DFT results

DFT-r2SCAN run on pentatitanium trisilicide (space group No. 193), substitutional Rh impurity at the Ti site, energetically preferred site among the inequivalent ones finished: Rh site moment, m(Rh) = 0 μB, relaxation volume = -4.8 Å^3, minimum Rh-Ti distance = 2.56 Å, minimum Rh-Si distance = 2.58 Å